Q: What does DD-PBE0 on HSE06 geometries give for Fe in an interstitial position (Fe<sub>i</sub>) in 4H-silicon carbide (4H polytype, charge +1, spin 3/2, about C3v symmetry, nucleus: C with 4 Si at 1.89 to 1.94 Å and 1 Fe at 2.36 Å, 2.36 Å from the atom with the most spin, mean of 3 alike)?
A: The ¹³C isotropic hyperfine parameter a<sub>iso</sub> is 12.9 MHz, the axial component b of the carbon-13 hyperfine tensor (A∥ = a + 2b) is 2.35 MHz and the Voronoi atomic spin population ρ is 0.039 electrons.